First-principles data

Crystal & Space group & Method & Plasma frequency ωp [eV] & Fermi-surface rms average of vF [×10⁵ m/s] & Resistivity–mean free path product (ρλ) [×10⁻¹⁶ Ω m²] & Smallest principal plasma frequency [eV] & Maximum plasma energy ħω_p [eV] & ρλ product along the best axis [×10⁻¹⁶ Ω m²] \\
\hline
intermetallic La2Ni16Al & R3m, No. 160 & r2SCAN & 2.55 & 1.83 & 18.8 & 2.40 & 2.62 & 18.2 \\
strontium iridium vanadium oxide SrIrV2O8 & P-3m1, No. 164 & r2SCAN & 0.94 & 1.18 & 90.6 & 0.05 & 1.15 & 60.6 \\
sodium copper antimonide Na2CuSb2 & C2/m, No. 12 & r2SCAN+rVV10 & 3.11 & 5.54 & 29.1 & 2.28 & 3.81 & 20.1 \\
ScZr4Pd5 & P4/mmm & r2SCAN & 5.09 & 4.49 & 9.18 & 4.22 & 5.48 & 7.93 \\